LAK on r2SCAN geometries gives a Zn atom (bonded to 4 O; 3.70 Å from the defect) at an O vacancy with one H 2.3 Å away (charge -1; as H on metal; the missing O was bonded to 1 Ga and 3 Zn; the metals nearest to the vacant site are Zn at 1.3 Å, Ga at 1.5 Å, Zn at 2.0 Å, Zn at 2.4 Å and Zn at 3.5 Å) in a-GaZnO (Ga:Zn = 1:5) (remark: such values missed their lab check; a learned potential made the glass; metals trap two of the electrons, and in HSE06 such forms are almost never as stable as charge +1) a quadrupole coupling C_Q of ⁶⁷Zn of 22.5 MHz. RPBE//rev-vdW-DF2 predicts that the reaction 1/2 [Cu(iPr-amd)]2(g) → Cu(s) + CH3CH(CH3)NC(CH3)NC(CH3)CH3(g) + 1/2 H2(g) (iPr-amd: N,N'-diisopropylacetamidinate) (remark: this method missed its lab check, putting depositions too far uphill) has an electronic reaction energy of 0.21 eV, a reaction free energy with each gas at 1 bar (200 °C) of -0.82 eV, a reaction free energy with each gas at 1 bar (300 °C) of -1.00 eV and a reaction free energy with each gas at 1 bar (400 °C) of -1.18 eV.